Computed values

[LDA] Pt5S2Se6Te2 (space group Cm, #8), neutral Pt-site vacancy (V_Pt) (next to 2 S, 3 Se and 1 Te), 30-atom cell: N(E) within ~0.4 eV of E_F = 0.349 states/eV per atom
[PBEsol] Au2Ag3, (0001) film, about 12 Å thick ({111} on the underlying cubic axes), with Li for the outermost Ag: average nearest-neighbor distance = 2.653 Å
[r2SCAN] SnAu2Cs2S4 (space group Fddd, #70), neutral Au-site vacancy (V_Au), 36-atom cell: M_tot per cell = 1 μB, maximum site-projected spin moment = 0.213 μB
[r2SCAN+D3(BJ)] AgRbO2(100) surface (space group C2/c, #15), 6.5 Å film: ionization energy = 3.17 eV